Computed values

Within RPBE//rev-vdW-DF2, the loss of one H atom from adsorbed CH3CH(CH3)OH to the Rh(111) surface, leaving CH3CH(CH3)O* and H*, at a chlorine precoverage of 6.0 atoms per nm² (surface cell area 1.01 nm²) (remark: the reactant is unbound in this method, so this means little) is found to have a forward activation barrier from the adsorbed reactant of 1.29 eV.